Simulation summary

Li2Ga2SiS6 in Cc
functional: SevenNet-0 (machine-learned potential)
formation energy: -0.91 eV atom⁻¹

monoclinic In$_2$Ga$_2$SnO$_8$ in C2/m
functional: PBEsol
formation energy: -1.71 eV atom⁻¹

GaIn3N3As in P3m1
functional: SevenNet-l3i5 (machine-learned potential)
formation energy: 0.08 eV atom⁻¹

Ni2N in P42/mnm
functional: RPA@r²SCAN
formation energy: 0.30 eV atom⁻¹